Simulation summary

Calculations on HfZrSbP (space group P-6m2) (on the lattice of HfZrAsP) with LDA yield a calculated band gap of 0.00 eV. With optPBE-vdW, we obtain for monoclinic C$_{6}$H$_{6}$Se$_{6}$ (space group P2$_{1}$/c, no. 14) (lattice parameters set to C$_{6}$H$_{6}$S$_{6}$ values) a hole mass (harmonic mean over directions) of 1.398 m_e. With r²SCAN, we obtain for monoclinic C$_{18}$H$_{8}$N$_{4}$O$_{2}$ (space group C2/m, no. 12) (P = 2 GPa) a calculated smallest direct gap of 1.622 eV. Calculations on monoclinic V$_{3}$TaB$_{4}$ (space group Cm, no. 8) (Cm configuration) with r²SCAN yield a calculated band gap of 0.00 eV. With EAM (force field), we obtain for tetragonal Cu$_{2}$Pd$_{3}$W (space group P4/mmm, no. 123) ((001) in-plane biaxial strain of -1%) a volume of 14.5 Å³/atom. Calculations on trigonal AlB$_{2}$NSb$_{2}$ (space group P3m1, no. 156) with LDA yield a volume of 15.4 Å³/atom. With PBEsol, we obtain for RuCuAl3 (space group I4mm) a density of states within about 0.2 eV of the Fermi level of 0.283 states/eV per atom. Calculations on orthorhombic TiCl$_{2}$ (space group Fmm2, no. 42) ((010) in-plane biaxial strain of +0.5%) with OFR2 (remark: doubtful) yield a mean electron effective mass of 1.19 m_e. Calculations on trigonal Nb$_{2}$Ta$_{3}$CN$_{4}$ (space group P3m1, no. 156) with PBEsol yield a volume of 10.8 Å³/atom. Calculations on hexagonal Re$_{3}$Se$_{2}$Te$_{4}$ (space group P-6m2, no. 187) with optB86b-vdW yield a density of states within about 0.2 eV of the Fermi level of 0.930 states/eV per atom, a spin polarisation near the Fermi level of 18.61 % and a largest spin moment on one atom of 0.588 μB. With r²SCAN+D3(BJ), we obtain for WNb2S4Se2 (space group P3m1) (+1.5% biaxial strain in the (0001) plane) a lattice constant a of 3.371 Å, a lattice constant c of 19.05 Å, a density of 5.809 g/cm³, a mean distance to the nearest neighbour of 2.501 Å, a shortest distance from W to its first shell of neighbours of 2.544 Å and a longest distance from W to its first shell of neighbours of 2.544 Å. Calculations on orthorhombic RuSi (space group Pmmn, no. 59) with vdW-DF-cx (remark: doubtful: it includes the strain energy of another functional's geometry) yield a formation energy of -0.46 eV/atom. Experimentally, RuSi (phase not stated) has a formation enthalpy of -67 kJ/mol (298 K). With HSE06, we obtain for tetragonal ZnPbTe$_{2}$ (space group I-42d, no. 122) a formation energy of -0.39 eV/atom. Calculations on TlNiInF6 (space group P312) with HSE06 (remark: doubtful: it includes the strain energy of another functional's geometry) yield a formation energy of -2.43 eV/atom. With LDA, we obtain for CoPtNiSi3 (space group No. 25) (under biaxial strain of +1% in the (100) plane) a density of states within about 0.2 eV of the Fermi level of 0.552 states/eV per atom. With r²SCAN, we obtain for monoclinic Al$_{4}$PAsSb$_{2}$ (space group Cm, no. 8) a hole mass (harmonic mean over directions) of 0.252 m_e. With PBEsol, we obtain for monoclinic V$_{2}$Zr$_{2}$S$_{7}$Se (space group Cm, no. 8) (lattice parameters set to Zr$_{2}$Sn$_{2}$S$_{7}$Se values) a density of states within about 0.4 eV of the Fermi level of 0.364 states/eV per atom, a spin polarisation near the Fermi level of 76.84 % and a largest spin moment on one atom of 1.152 μB. With PET-OMat-S (machine-learned potential), we obtain for GeSi2C2Sn (space group I-4m2) a shear modulus (Hill average) of 71.76 GPa, a Young's modulus (Hill average) of 177.6 GPa, an elastic constant C11 of 193.5 GPa, an elastic constant C12 of 54.82 GPa, an elastic constant C13 of 80.68 GPa and an elastic constant C33 of 197.3 GPa. Calculations on orthorhombic SnSc$_{2}$Sb (space group Cmcm, no. 63) with HSE06 yield a volume of 24.5 Å³/atom. Calculations on orthorhombic CoB (space group Pnma, no. 62) with PBEsol yield an elastic Debye temperature of 780.2 K. Experiment gives it a Debye temperature of 696 K (calorimetric, low-temperature specific heat). With PBEsol, we obtain for CrMo3 (space group Fm-3m) (at 5 GPa) a density of states within about 0.2 eV of the Fermi level of 0.603 states/eV per atom, a shear modulus (Hill average) of 131.3 GPa, a Young's modulus (Hill average) of 343.3 GPa, an elastic constant C11 of 526.6 GPa, an elastic constant C12 of 181.1 GPa and an elastic constant C44 of 109.2 GPa. With HSE06+D3, we obtain for monoclinic C$_{6}$N$_{6}$O$_{3}$ (space group P2$_{1}$, no. 4) a calculated band gap of 3.89 eV. Calculations on hexagonal SnCuSr (space group P6$_{3}$/mmc, no. 194) with vdW-DF-C09 (remark: doubtful: it relaxed to a cell whose proportions differ from the given one's by over 8%) yield an elastic constant C33 of 38.85 GPa, an elastic constant C44 of 32.38 GPa, a Poisson's ratio (Hill average) of 0.278, a longitudinal speed of sound in a polycrystal of 3.650 km/s, a transverse speed of sound in a polycrystal of 2.022 km/s and an elastic Debye temperature of 228.0 K. With LDA, we obtain for orthorhombic Pt$_{3}$TiHf$_{4}$ (space group Cmmm, no. 65) a density of states within about 0.2 eV of the Fermi level of 1.248 states/eV per atom.